Ti10Sn2C9 (space group P-3m1), face: (0 1 8) by r2SCAN → proportion of the equilibrium crystal habit covered by {018} faces 30 %